{"compound": "MoNi₂Pt₂", "space_group": "C2/m, no. 12", "method": "r2SCAN", "molybdenum electric field gradient (Vzz) [×10²¹ V/m²]": 4.79, "quadrupole asymmetry parameter for molybdenum": 0.37, "modulus of the molybdenum nuclear quadrupole coupling e²Qq/h [MHz]": 2.55, "highest Mo NQR frequency [MHz]": 0.746, "nickel electric field gradient (Vzz) [×10²¹ V/m²]": -2.39, "quadrupole asymmetry parameter for nickel": 0.59}
{"compound": "SrCaI₄", "space_group": "P2/m, no. 10", "method": "r²SCAN+rVV10", "calculated VBM–CBM gap [eV]": 3.90}
{"compound": "NbRu₅Si₄", "space_group": "P4/mmm, no. 123", "method": "r2SCAN", "shear modulus μ [GPa]": 98.6, "tensile modulus [GPa]": 264, "Poisson ratio (ν)": 0.34, "volumetric mass density [g/cm^3]": 9.07, "bulk modulus [GPa]": 270, "universal elastic anisotropy index": 0.88}
{"compound": "C₂H₄O", "space_group": "P2₁/c, no. 14", "method": "r²SCAN+rVV10", "oxygen electric field gradient (Vzz) [×10²¹ V/m²]": -21.3, "quadrupole asymmetry parameter for oxygen": 0.26, "modulus of the oxygen nuclear quadrupole coupling e²Qq/h [MHz]": 13.2, "highest O NQR frequency [MHz]": 3.91}
{"compound": "CuZnAuF₆", "space_group": "C2/c, no. 15", "method": "r2SCAN", "magnitude of ms(Cu) with SOC [μ_B]": 0.74, "magnitude of ms(Au) with SOC [μ_B]": 0.52}
{"compound": "NbCoRuAl", "space_group": "F-43m, no. 216", "method": "r2SCAN", "bare intraband plasma frequency ħω_p [eV]": 2.86, "lowest bulk plasmon energy [eV]": 19.22, "solar absorptance of an opaque sample [%]": 49, "visible light transmittance of a 10 nm film [%]": 19, "average interband contribution to Im(ε) in the 800–2500 nm range": 21}
{"compound": "La2PtSi2", "space_group": "C2/m", "method": "r2SCAN", "real relative permittivity (n² − k²) at 633 nm": 4.3, "absorptive part ε2 of the complex permittivity for 633 nm light": 18}
{"compound": "PdAu₆Sn", "space_group": "Amm2, no. 38", "method": "r2SCAN", "bare plasma frequency ωpl [eV]": 5.76, "root mean square (RMS) electron velocity on the Fermi surface [×10⁵ m/s]": 8.07, "λ × ρ0 [×10⁻¹⁶ Ω m²]": 13.0, "minimum plasma energy ħω_p [eV]": 5.02, "largest intraband plasma frequency [eV]": 6.65, "resistivity–mean free path product along the best axis [×10⁻¹⁶ Ω m²]": 10.1}
{"compound": "Ba₃Cu₂O₄Cl₂", "space_group": "Pmma, no. 51", "method": "r²SCAN + SOC", "O orbital moment for magnetization along the b axis [μ_B]": -0.001, "μ_orb of O (spins ∥ a) [μ_B]": -0.003}
{"compound": "Y₂MgZn₄Ga₃", "space_group": "P-4m2, no. 115", "method": "r2SCAN", "interband ε2 at 3 eV": 18, "interband ε2 at 5 eV": 7.2}
{"compound": "K₂CrPu₃O₁₂", "space_group": "C2/m, no. 12", "method": "r2SCAN", "DOS effective mass md* of the conduction band [m_e]": 2.1, "effective DOS Nc (T = 300 K) [cm^-3]": 7.7e+19, "CB1–CB2 separation within the CBM spin channel [eV]": 0.08, "separation between the spin-up and spin-down conduction band minima [eV]": 0.68, "mh [m_e]": 3.9, "density of states effective mass of holes [m_e]": 3.1}
{"compound": "Hf₂RhCu", "space_group": "P4/mmm, no. 123", "method": "r2SCAN", "copper electric field gradient (Vzz) [×10²¹ V/m²]": 2.31, "quadrupole asymmetry parameter for copper": 0.00, "modulus of the copper nuclear quadrupole coupling e²Qq/h [MHz]": 12.3, "highest Cu NQR frequency [MHz]": 6.13}
{"compound": "Y₃Ni₄Ga₄", "space_group": "I-43m, no. 217", "method": "r2SCAN", "CIELAB lightness": 76, "CIE 1976 a* coordinate": 7, "CIELAB b*": 5, "chroma C*": 8}
{"compound": "KNaCrO₄", "space_group": "P3m1, no. 156", "method": "r2SCAN", "in-plane (ab) hole effective mass [m_e]": 4.5, "c-axis hole effective mass [m_e]": 11}
{"compound": "YNbO₄ (yttrium orthoniobate)", "space_group": "I4₁/amd, no. 141", "method": "r²SCAN + SOC", "spin splitting of the valence band [meV]": 0.00, "valence-band linear Rashba/Dresselhaus spin-splitting coefficient [eV Å]": 0.00, "conduction-band spin splitting Δc [meV]": 0.00, "spin-splitting strength α in the conduction band [eV Å]": 0.00}
{"compound": "La3Ge5", "space_group": "Fdd2", "method": "r2SCAN", "elastic modulus c11 [GPa]": 134, "elastic modulus c12 [GPa]": 29.0, "elastic modulus c13 [GPa]": 40.5, "elastic modulus c22 [GPa]": 133, "elastic modulus c23 [GPa]": 44.8, "elastic modulus c33 [GPa]": 128}